short-circuited W(110)/Hf$_{0.5}$Zr$_{0.5}$O$_{2}$(001)/W(110) capacitor with a polar Pca2_1 film, abrupt-interface single-domain slab with 8 cation planes, ordered cation arrangement, +1% equibiaxial strain, film lattice imposed in plane on bcc W, zero of polarization at cubic fluorite
functional: r2SCAN+rVV10
remark: not checked against measurements
zero-field surface-normal polarization of the local structure at mid-thickness (cubic fluorite taken as P = 0): 56.3 μC/cm2
D (mid-film): 57.1 μC/cm2
out-of-plane strain ε$_{33}$ at the film's midplane (reference: bulk at the same in-plane lattice): -0.3 %
bulk ⟨Δz⟩ (mean out-of-plane polar cation–anion offset): 0.28 Å